{"formula": "transition state of the gas-phase reaction Ru(EtCp)(dmpd) + Si(NH2)4 → Ru(NHSi(NH2)3)(EtCp) + Hdmpd", "case": "singlet path; second reactant: a molecular model of an amino group; surface modeled: silicon nitride; Hdmpd: 2,4-dimethyl-1,3-pentadiene, dmpd: 2,4-dimethylpentadienyl", "xc": "ωB97X-D3(BJ)", "d(Ru–C) of the breaking bond [angstrom]": 2.11, "Mayer bond order of the breaking Ru–C bond": 1.93, "d(H–N) of the breaking bond [angstrom]": 1.39, "Mayer bond order of the breaking H–N bond": 0.34, "r(Ru–N) for the bond being formed [angstrom]": 2.09, "Mayer bond order (MBO) of the Ru–N bond being formed": 0.52}
{"formula": "gaseous RuCpCl⁺", "case": "doublet, cation of: chloro(cyclopentadienyl)ruthenium", "xc": "ωB97X-D3(BJ)", "central atom–ligand distance d(Ru–C) [angstrom]": 2.128, "internuclear separation R(Ru–Cl) [angstrom]": 2.152, "Cl–Ru–Cg angle (Cg = Cp ring centroid) [degrees]": 180}